Simulation summary

PBEsol on HSE06 geometries gives Ir on the Ga site in InGaZnO4 in #10 (Ga and Zn ordered in rows, charge +3, spin 1/2, about Cs symmetry, nucleus: Ir with 5 O at 1.79 to 2.04 Å, part of the defect and with the most spin) (remark: transition-metal guests' couplings missed their lab check; the orbital term is left out, and may be large; the isotropic part lacks core polarization) an axial ¹⁹³Ir hyperfine coupling b (A∥ = a + 2b) of -16.0 MHz.
HSE06 gives a substitutional Ir impurity in diamond cubic Si in #227 (charge 0, spin 1/2, about C3v symmetry, nucleus: Ir with 4 Si at 2.31 to 2.34 Å, part of the defect and with the most spin) (remark: transition-metal guests' couplings missed their lab check; the orbital term is left out, and may be large; the isotropic part lacks core polarization; in a test radical the isotropic part was over 25% off the all-electron value) an axial ¹⁹³Ir hyperfine coupling b (A∥ = a + 2b) of 26.8 MHz.
HSE06 gives Ir on the Si site in quartz (SiO2) in #154 (charge 0, spin 3/2, about C1 symmetry, nucleus: Ir with 4 O at 1.84 to 1.86 Å, part of the defect and with the most spin) (remark: transition-metal guests' couplings missed their lab check; the orbital term is left out, and may be large; the isotropic part lacks core polarization; in a test radical the isotropic part was over 25% off the all-electron value) an axial ¹⁹³Ir hyperfine coupling b (A∥ = a + 2b) of -2.50 MHz.